Calculated properties

## bare Pnma-NiSi(010) (shortest cell edge along b), surface Si atom (bonded to 4 Ni and Si, and to Ru of the adsorbate; 0.2 Å above the adsorbate-free surface's top heavy atom; one of 2 alike) beside intact adsorbed Ru(EtCp)2, areal coverage of 0.44 per square nanometer
r²SCAN+rVV10 results
remark: the thin slab distorts; the surface is metastable, as it has a lower form; partly dissociated, with a bond stretched by over 18%
shortest bond length Si-Ni: 2.28 Å
longest bond length Si-Ni: 2.47 Å
bond length Si-Si: 2.57 Å
bond length Si-Ru (to the adsorbate): 2.42 Å